First-principles data

The reaction RuCp2 → C10H9Ru* + H* (by C-H scission; RuCp2 = bis(cyclopentadienyl)ruthenium) at a full inhibitor layer of acetylacetone (enol) (bound by Hacac → C5H7O2* + ½ H2; 2.7 per nm²), less one molecule per cell, on bare Cu(111) slab (lateral cell area 1.48 nm², under 10 Pa of gas) was studied in transition-state theory on optB88-vdW//r²SCAN+rVV10 (remark: not checked against measurements; the inhibitors move aside, over an unknown barrier; with estimated vibrations), where its Arrhenius parameter Ea for the rate constant from the adsorbed state at 250 °C equals 1.43 eV, its log10 of the surface reaction rate constant relative to the adsorbed state, k in s⁻¹, T = 250 °C equals -1.1, its log10 of the reverse rate constant in s⁻¹ at 250 °C equals 4.7 and its log10 of the reactive uptake coefficient at 250 °C equals -7.7.

A nitrogen interstitial defect next to silicon replacing hafnium in monoclinic hafnium(IV) oxide (P21/c) (charge +3, C1 symmetry, local vibrational mode: the highest of 4) was studied in RPBE at r²SCAN's lattice (remark: its lab check passed, but had no case like this), where its harmonic wavenumber ν̃ equals 1094 cm^-1.

an O vacancy near the interface of SiO2 on the polar faces of GaN (1.4 Å into the amorphous SiO2 from interface 2, the N face, (000-1), of GaN against SiO2, at a site bonded to 2 Si) was studied in HSE06 (remark: one site in one model; one charge is only metastable; includes a wider rearrangement of the stack; not converged with the cell's size; this method missed its lab check), where its +2/+1 CTL relative to the GaN VBM equals 3.72 eV, its thermodynamic transition level (+2/+1), energy below the conduction band edge of GaN equals -0.51 eV, its (+2/+1) charge transition level above the a-SiO2 VBM equals 4.76 eV and its thermodynamic transition level (+2/+1), energy below the conduction band minimum of amorphous SiO2 equals 2.71 eV.

Within r²SCAN+rVV10, MoO2Cl2 adsorbed on a full inhibitor layer of butanal (bound by butanal → C4H7O* + ½ H2; 3.8 per nm²), less one molecule per cell, on bare Ru(0001) (1.57 nm² cell) (remark: not checked against measurements) is found to have an E_ads of the molecule (negative = bound) of -3.28 eV.

An O atom (bonded to 3 Zr at 2.05 to 2.10 Å; 5.9 Å into the monoclinic ZrO2 from the interface) in a stack of interface model of monoclinic ZrO2(001) on a-SiO2 was studied in PBEsol ΔSCF on HSE06 geometries (remark: atoms' shifts narrowly missed their lab check; one small model of the interface), where its O 1s core-level shift relative to the mean binding energy inside the monoclinic ZrO2 equals -0.07 eV, its initial-state part of the O 1s shift (relative to the mean line inside the monoclinic ZrO2) equals -0.08 eV and its final-state (screening) part of the O 1s shift (relative to the mean line inside the monoclinic ZrO2) equals 0.01 eV.

Within HSE06, wurtzite-type GaN substituted with beryllium on 18.8% of the cation sites and compensating nitrogen vacancies on 6.25% of the nitrogen sites (zero pressure, one Ga39Be9N45 SQS) (remark: this method missed its lab check) is found to have a computed energy band gap (counting any defect levels) of 2.5 eV.

One B atom captured by the Al monovacancy in cubic nickel monoaluminide (NiAl) (Pm-3m) (B coordinated by 8 Ni and 6 Al) was studied in r2SCAN, where its q_Bader(B) equals -0.27 e and its V_Bader(B) equals 9.0 Å³.

Within PBEsol, tetragonal YAu2Si2 (I4/mmm) (remark: not checked against measurements) is found to have a (ħω_p,a)² of 25.1 eV² and a ħ²ω_p² (Drude, E ∥ c) of 25.5 eV².